bare (110) face of tungsten, reaction [C7H17NO2Si]H* + Hf(NMe2)4 → [C7H17NO2Si]Hf(NMe2)3* + HNMe2 (Hf(NMe2)4 = tetrakis(dimethylamido)hafnium) at a full inhibitor layer of (3-aminopropyl)triethoxysilane (bound by APTES → SiC7H18NO2* + C2H5O*; 1.3 per nm²), 1.48 nm² supercell | optB88-vdW//r2SCAN+rVV10 (remark: not checked against measurements; its electronic state is in doubt; the reference layer relaxed to a lower form) | activation barrier (from the adsorbed state): 0.85 eV
clean TiN(100), reaction C2H5S* → C2H4 + SH* at a full inhibitor layer of diethyl disulfide (bound by Et2S2 → 2 C2H5S*; 2.8 per nm²), 1.78 nm² supercell | RPBE//r2SCAN+rVV10 (remark: r2SCAN+rVV10 missed its lab check on layers' densities and losses; a lower path may exist) | activation barrier: 1.83 eV
bare (110) face of molybdenum, reaction C8H17S* → C8H16 + SH* at a full inhibitor layer of 1-octanethiol (bound by OctSH → C8H17S* + ½ H2; 5.9 per nm²), 1.54 nm² supercell | transition-state theory on rev-vdW-DF2//r2SCAN+rVV10 (remark: r2SCAN+rVV10 missed its lab check on layers' densities and losses; a higher saddle may lie on the way; with estimated vibrations) | log10 of the net rate per site in s⁻¹, ignoring competing reactions (150 °C): -8.5 | log10 of the net rate per site in s⁻¹, ignoring competing reactions (250 °C): -4.3 | log10 of the net rate per site in s⁻¹, ignoring competing reactions (350 °C): -1.5 | log10 of the net rate per site in s⁻¹, ignoring competing reactions (450 °C): 0.6
(0001) surface of wurtzite CoO bearing 5.7 bridging OH groups per square nanometre, representing cobalt native oxide, reaction Ru(PhEt)(Et-chd) → Ru(PhEt)* + Et-chd (Ru(PhEt)(Et-chd) = (1-ethyl-1,4-cyclohexadiene)(ethylbenzene)ruthenium), cell footprint 1.40 nm², gas pressure set to 10 Pa | transition-state theory on r2SCAN+rVV10 (remark: not checked against measurements) | Arrhenius activation energy of desorption of the gaseous product (250 °C): 0.68 eV | log10 of the prefactor of desorption of the gaseous product in s⁻¹ (250 °C): 16.7 | log10 of the rate constant of desorption of the gaseous product in s⁻¹ (250 °C): 10.1
a-HfO<sub>2</sub> (6.7 OH/nm²), GeCl4 adsorbed, 1.19 nm² supercell | r2SCAN+rVV10 (remark: one patch of a glass that a learned potential made) | shortest distance from the molecule's Ge to the surface's O: 1.92 Å | shortest distance from the molecule's Cl to the surface's Hf: 2.71 Å | shortest distance from the molecule's Cl to the surface's H: 2.21 Å | elongation of the molecule's most stretched Ge-Cl bond on adsorption: 12 % | net Bader charge of the adsorbed molecule: -0.20 e
bare (111) face of copper, inhibitor layer of isopropanol (bound by iPrOH → C3H7O* + ½ H2), surface cell area 1.48 nm², 0.7 molecules nm⁻² | r2SCAN+rVV10 | mean length of the O-Cu bonds to the surface: 1.99 Å | mean Bader charge of a molecule's largest adsorbed fragment: -0.58 e | change in the cell's dipole moment from the uninhibited surface (positive if its positive end points outward): 0.38 e Å
bare TaN(100) (cubic, distorted), reaction aniline → NHPh* + H* (by N-H scission, with the H going to the surface's N), 1.54 nm² supercell | RPBE//r2SCAN+rVV10 (remark: r2SCAN+rVV10 missed its lab check on barriers; a structure isn't fully relaxed; its electronic state is in doubt; the ideal slab's distortion is peculiar to this cell) | activation barrier (from the adsorbed state): 1.00 eV | transition-state energy (relative to the separated reactants): 0.73 eV
bare (0001) face of ruthenium, tricarbonyl(trimethylenemethane)ruthenium adsorbed on a full inhibitor layer of FC6H4NH2 (bound by FC6H4NH2 → C6H5NF* + ½ H2; 2.5 per nm²), less one molecule per cell,, 1.57 nm² supercell | r2SCAN+rVV10 (remark: it binds more strongly between the inhibitors) | shortest distance from the molecule's C to the surface's Ru: 2.44 Å | height of the precursor's Ru above the undisturbed layer's top heavy atom: 1.3 Å | net Bader charge of the adsorbed molecule: -0.12 e
dried amorphous SiO<sub>2</sub> surface exposing strained Si sites (free OH density 1.4 nm⁻²), reaction [C2H6N]* + Ru(EtCp)2 → EtCp* + [C2H6N]Ru(EtCp) (Ru(EtCp)2 = bis(ethylcyclopentadienyl)ruthenium) at a full inhibitor layer of (dimethylamino)trimethylsilane (bound by SiMe3(NMe2) → SiC3H9* + C2H6N*; 0.7 per nm²), cell footprint 1.45 nm², gas pressure set to 10 Pa | transition-state theory on HSE06-D3(BJ)//r2SCAN+rVV10 (remark: not checked against measurements; a higher saddle may lie on the way; from a constrained structure, not a true saddle; one patch of a glass that a learned potential made; the slab has a lower form; with estimated vibrations) | log10 of the rate constant of the reaction from the adsorbed state in s⁻¹ (250 °C): -35.2
bare Pt(111), H2O adsorbed on a full inhibitor layer of trimethoxy(propyl)silane (bound by Si(nPr)(OMe)3 → SiC6H15O3* + ½ H2; 1.8 per nm²), 1.67 nm² cell | r2SCAN+rVV10 (remark: this method missed its lab check on layers' densities and losses) | molecular adsorption energy (negative if bound): -0.62 eV
amorphous Si3N4 with 4.3 NH2 and 4.3 NH per nm², carrying the product of CoCp(CO)2 → Co(C5H5)(CO)* + CO, reaction Co(C5H5)(CO)* + H2 → CoH(C5H5)(CO)* + H* (with that H on an atom that held the fragment), cell footprint 1.16 nm², gas pressure set to 10 Pa | transition-state theory on optB88-vdW//r2SCAN+rVV10 (remark: not checked against measurements; a spin crossing wasn't calculated; from a constrained structure, not a true saddle; its edge-sharing tetrahedra may be unusually reactive; its electronic state is in doubt; one patch of a glass that a learned potential made; the precursor's own reaction is doubtful; the slab has a lower form; with estimated vibrations) | log10 of the rate constant of the reaction from the adsorbed state in s⁻¹ (250 °C): 4.2
OH-terminated a-MoO<sub>3</sub> (4.1 OH/nm²) as a model for molybdenum native oxide, reaction Ru(EtCp)2 → C14H17Ru* + H* (by C-H scission; Ru(EtCp)2 = bis(ethylcyclopentadienyl)ruthenium) at a full inhibitor layer of bis(dimethylamino)dimethylsilane (bound by SiMe2(NMe2)2 + H* → SiC4H12N* + C2H7N; 2.0 per nm²), less one molecule per cell,, 1.46 nm² supercell | HSE06-D3(BJ)//r2SCAN+rVV10 (remark: not checked against measurements; from a constrained structure, not a true saddle; one patch of a glass that a learned potential made; the adsorbed precursor is ionized, so this holds only at about one per cell) | activation barrier (from the adsorbed state): 0.99 eV